DFT results

Formula & System & Theory & Remark & 2D density of Zr(film)···O(electrode) close contacts [per nm²] & Minimum d(Zr–O) across the interface (film Zr, electrode O) [Å] & Average length of interfacial contacts between Zr atoms of the film and O atoms of the electrode [Å] & 2D density of O(film)···Ir(electrode) close contacts [per nm²] & Minimum d(O–Ir) across the interface (film O, electrode Ir) [Å] & Average length of interfacial contacts between O atoms of the film and Ir atoms of the electrode [Å] \\
\hline
MFM capacitor at V = 0 (film: Pca21 Hf$_{0.5}$Zr$_{0.5}$O$_{2}$ (001), both electrodes: IrO$_{2}$ (100) with O termination) & 8 cation planes thick, ordered alloy, rutile IrO2 strained to fit the film, abrupt single-domain model, polarization counted from cubic fluorite, with 1/2 N added for each outermost cation at its top interface, polarized away from the top interface, at the interface that the polarization points away from & r2SCAN+rVV10 & not checked against measurements; an electrode reconstructed; the film reconstructed here & 3.8 & 1.89 & 2.07 & 5.0 & 1.99 & 2.02 \\